DFT results

HSE06 gives an As vacancy near the interface of Al2O3 on cation-terminated In0.5Ga0.5As(001) (2.0 Å into the In0.5Ga0.5As from interface 1, the upper cation-terminated (001) face of In0.5Ga0.5As against Al2O3, at a site bonded to 2 Ga + 2 In) (remark: one site in one model; a metastable level; this method missed its lab check) a (+3/+2) charge transition level above the VBM of In0.5Ga0.5As of 0.21 eV, a trap depth below the In0.5Ga0.5As conduction band edge, +3/+2 transition of 0.31 eV, a +3/+2 trap level above the valence band edge of amorphous Al2O3 of 2.59 eV and a conduction band minimum of amorphous Al2O3 minus the (+3/+2) charge transition level of 2.85 eV.
rev-vdW-DF2 gives an adsorbed Ni6 cluster on an α-cristobalite SiO2(101) slab with areal densities of 2.4 nm⁻² for OSi(CH3)3 and 2.4 nm⁻² for OH (best structure from the search, no reaction with the substrate) (remark: the same calculation in r2SCAN+rVV10 missed its lab check; may include a change of the surface itself; an atom lies within the surface; includes the cost of raising sunken adatoms to the surface; rests on an intact structure that is metastable against reacting with the surface) an energy per atom to break the cluster up completely into isolated adatoms on the surface of 1.05 eV and an energy required to detach a single atom from the cluster onto the bare surface as an isolated adatom of 1.54 eV.
PBEsol ΔSCF on r2SCAN+rVV10 geometries predicts that a C atom (in CO2; bonded to 2 O, and to N of the surface) of reacted CO2 (turned into CH2NO2 (with NH2 from the slab, on Al)) on NH2/NH3-terminated AlN(0001) (3:1, one adsorbate on each top Al atom) (θ = 1.00 nm⁻²) (remark: not checked against measurements; the slab has an unscreened polarization field; other products may be lower; less sure, as electrons probably drifted into a level that the hole pulls down) has a C 1s core-level shift with respect to C bound to 2 O atoms in gaseous CO2 of -4.12 eV.
PBEsol on HSE06 geometries predicts that a pair made of a substitutional carbon impurity and a monovacancy (C_{Ge}–V_{Ge}) in α-Ge (at the measured lattice, charge -1, spin 1/2, about Cs symmetry, nucleus: Ge with 4 Ge at 2.45 Å, 6.42 Å from the atom with the most spin, mean of 2 alike) (remark: sensitive to the k-mesh) has a spin density integrated over the atom's Voronoi cell of 0.010 electrons.